First-principles data

Calculations on the (302) facet of Ag2HgO2 (P2_1/c) with r2SCAN+rVV10 yield an E_vac − E_VBM of 5.92 eV.

Calculations on the (001) facet of CaV2O6 (C2/m) with DFT-r2SCAN yield an E_vac − E_VBM of 8.87 eV.

With DFT-r2SCAN, we obtain for the (001) facet of Cs2WO3(TeO3) (Pnma) an E_vac − E_VBM of 5.69 eV.

Calculations on the (110) facet of chalcopyrite CuAlSe2 (I-42d) with DFT-r2SCAN yield an E_vac − E_VBM of 5.48 eV.

With DFT-r2SCAN, we obtain for the (001) facet of Pb4Sn2TaAsO13 (P2_1) an E_vac − E_VBM of 6.86 eV.

With DFT-r2SCAN, we obtain for the (001) surface of Rb2Si4O9 (C2/m) an E_vac − E_VBM of 5.11 eV.

Calculations on the (211) facet of SbOF2 (P-1) with r2SCAN+rVV10 yield an E_vac − E_VBM of 8.02 eV.

With DFT-r2SCAN, we obtain for the (12-30) facet of RhBO3 (P6_3/m) an E_vac − E_VBM of 5.99 eV.

Calculations on the (0001) facet of HgAl2Se2 (R-3m) with r2SCAN+rVV10 yield an E_vac − E_VBM of 5.68 eV.

Calculations on the (100) facet of LiAgGe2Cl6 (Pa-3) with DFT-r2SCAN yield an E_vac − E_VBM of 7.56 eV.

Calculations on the (0001) facet of Al6TeO12 (P-31c) with DFT-r2SCAN yield an E_vac − E_VBM of 7.13 eV.

With DFT-r2SCAN, we obtain for the (001) facet of Hg3ZnS4 (I-42m) an E_vac − E_VBM of 5.78 eV.

With DFT-r2SCAN, we obtain for the (110) facet of LaSiP2F (Pca2_1) an E_vac − E_VBM of 4.61 eV.

Calculations on the (001) surface of YSb3Se6 (P21/c) with DFT-r2SCAN yield an E_vac − E_VBM of 5.47 eV.

Calculations on the (010) surface of KFeAlH6 (C2/m) (no spin) with r2SCAN+rVV10 yield an E_vac − E_VBM of 4.64 eV.

Calculations on the (110) facet of CrIrTeO6 (P4_2nm) with DFT-r2SCAN yield an E_vac − E_VBM of 5.97 eV.

Calculations on the (10-1) facet of LiSr3Y3Sn5O18 (P2_1/m) with DFT-r2SCAN yield an E_vac − E_VBM of 6.36 eV.

With r2SCAN+rVV10, we obtain for the (001) surface of KTlTe (Pnma) an E_vac − E_VBM of 4.07 eV.

With DFT-r2SCAN, we obtain for the (100) facet of Ge4MoO11 (P-1) an E_vac − E_VBM of 7.98 eV.

Calculations on the (001) facet of RbNi2CoO6 (C2/m) (nonmagnetic calculation) with r2SCAN+U yield an E_vac − E_VBM of 3.23 eV.

With DFT-r2SCAN, we obtain for the (010) surface of ZnGaAlGeN4 (Pc) an E_vac − E_VBM of 5.60 eV.

With r2SCAN+rVV10, we obtain for the (10-10) facet of NF3 (P6_3) an E_vac − E_VBM of 9.01 eV.

Calculations on the (11-20) surface of Al7O3N5 (R3m) with DFT-r2SCAN yield an E_vac − E_VBM of 5.02 eV.

Calculations on the (100) facet of gamma-CuI with r2SCAN+rVV10 yield an E_vac − E_VBM of 5.21 eV. Measurements on CuI (F-43m) find an ionisation energy of 6 eV (photoemission threshold).